Simulation summary

A neutral O vacancy in MgZnO2 (P-4m2) (32-atom cell, from the pure elements) was studied in DFT-LDA (remark: doubtful), where its ΔE$_f$ equals 5.4 eV.

$\mathrm{Cu_{i}}^{0}$ in La$_3$Sc$_2$InN$_6$ (P3m1, trigonal) (36-atom supercell, elemental reference states) was studied in DFT (PBE), where its ΔE$_f$ equals 2.2 eV.

Within DFT-LDA, a neutral Mo-on-W antisite (site 1 of 2) in TaW2MoN4 (P3m1) (32-atom cell, from the pure elements) (remark: doubtful: it includes the strain energy of another functional's geometry) is found to have a ΔE$_f$ of -0.2 eV.

$\mathrm{Li_{i}}^{0}$ in wurtzite CdS (36-atom cell, Cd-rich growth conditions) was studied in DFT (PBE), where its ΔE$_f$ equals -0.1 eV.

A neutral As-on-Ga antisite (site 5 of 5) in InGa5P2As4 (Pm) (24-atom cell, from the pure elements) was studied in DFT-LDA (remark: doubtful), where its ΔE$_f$ equals 2.1 eV.

A neutral Zn vacancy in ZnO (P42/mnm) (under +3% of biaxial strain in the (001) plane, 32-atom cell, O-rich) was studied in r²SCAN+rVV10, where its ΔE$_f$ equals 2.8 eV.

Within DFT (PBE), a neutral Ta vacancy in Ta2O2F3 (C2/c) (28-atom cell, from the pure elements) is found to have a ΔE$_f$ of -0.1 eV.

A neutral Si vacancy in α-cristobalite SiO2 (P41212) (24-atom cell, O-rich) was studied in MACE-MPA-0 (machine-learned potential), where its ΔE$_f$ equals 7.0 eV.

Within r2SCAN meta-GGA, a neutral Cu-on-Te antisite in Cu2InGaTe4 (I-4) (32-atom cell, from the pure elements) is found to have a ΔE$_f$ of 2.9 eV.

Within PET-OMat-S (machine-learned potential), $\mathrm{Se_{Mo}}^{0}$ in TaMoSe$_4$ (P-6m2, hexagonal) (24-atom supercell, elemental reference states) (remark: doubtful: it includes the strain energy of another functional's geometry) is found to have a ΔE$_f$ of 4.5 eV.

$\mathrm{V_{In}}^{0}$ in inverse perovskite La$_3$InN (40-atom supercell, elemental reference states) was studied in AM05 (remark: doubtful: it includes the strain energy of another functional's geometry), where its ΔE$_f$ equals 3.3 eV.

$\mathrm{V_{Ta}}^{0}$ in B-Ta$_2$O$_5$ (C2/c, monoclinic) (28-atom cell, Ta-rich growth conditions) was studied in TPSS (remark: doubtful: it includes the strain energy of another functional's geometry), where its ΔE$_f$ equals 13.5 eV.

Within DFT (PBEsol), $\mathrm{V_{O}}^{0}$ (site 3 of 6) in MgZn$_2$O$_3$ (P3m1, trigonal) (36-atom supercell, elemental reference states) is found to have a ΔE$_f$ of 4.4 eV.

Within PET-MAD-S 1.6 (machine-learned potential), a neutral Sb vacancy in Tl3SbS3 (R3m) (28-atom cell, from the pure elements) is found to have a ΔE$_f$ of 3.2 eV.

Within r²SCAN+D3(BJ)+SOC, a neutral Se-on-S antisite in Sb2SSeI2 (P21/m) (24-atom cell, from the pure elements) (remark: doubtful: it includes the strain energy of another functional's geometry) is found to have a ΔE$_f$ of 0.2 eV.

Within MACE-MPA-0 (machine-learned potential), $\mathrm{Sb_{Ga}}^{0}$ in GaAl$_2$P$_2$Sb (P3m1, trigonal) (24-atom supercell, elemental reference states) is found to have a ΔE$_f$ of 1.7 eV.

Within DFT (PBE), $\mathrm{V_{S}}^{0}$ (site 1 of 2) in ordered SrSe$_{0.5}$S$_{0.5}$ (P4/nmm, tetragonal) (32-atom supercell, elemental reference states) is found to have a ΔE$_f$ of 4.7 eV.

$\mathrm{Sn_{Pb}}^{0}$ (next to 4 S and 2 Se) in ordered PbSn$_2$S$_{1.5}$Se$_{1.5}$ (Pm, monoclinic) (24-atom supercell, elemental reference states) was studied in AM05 (remark: doubtful: it includes the strain energy of another functional's geometry), where its ΔE$_f$ equals 0.2 eV.

Within DFT-LDA, $\mathrm{In_{i}}^{0}$ in In$_4$N$_3$P (P-43m, cubic) (32-atom supercell, elemental reference states) (remark: doubtful: it includes the strain energy of another functional's geometry) is found to have a ΔE$_f$ of 2.0 eV.

$\mathrm{V_{Cd}}^{0}$ in ordered CdSe$_{0.75}$S$_{0.25}$ (P-43m, cubic) (32-atom supercell, elemental reference states) was studied in PET-OMat-S (machine-learned potential), where its ΔE$_f$ equals 3.4 eV.

Within DFT (PBEsol), a neutral vanadium antisite on the tantalum site in TaV$_4$Mo (F-43m, cubic) (24-atom supercell, elemental reference states) is found to have a ΔE$_f$ of 0.7 eV.

Within MACE-MPA-0 (machine-learned potential), $\mathrm{V_{N}}^{0}$ (next to 2 Al and 2 Ga) in ordered Al$_{0.5}$Ga$_{0.5}$N (P-4m2, tetragonal) (32-atom supercell, elemental reference states) is found to have a ΔE$_f$ of 4.2 eV.

$\mathrm{V_{P}}^{0}$ (site 4 of 4) in InAl$_2$P$_3$ (Pmm2, orthorhombic) (24-atom supercell, elemental reference states) was studied in PBEsol+D3(BJ) (remark: doubtful: it includes the strain energy of another functional's geometry), where its ΔE$_f$ equals 4.4 eV.

Within PET-OMat-S (machine-learned potential), a neutral S-on-Se antisite in HgZn3S3Se (P3m1) (32-atom cell, from the pure elements) is found to have a ΔE$_f$ of -0.2 eV.